Calculated properties

## the reaction MoCpN(CO)2* → MoCpN(CO)* + CO* on Mo(110)
RPBE//rev-vdW-DF2 results
remark: this method puts whole depositions too far uphill
ΔEr (each adsorbed species calculated separately): 0.33 eV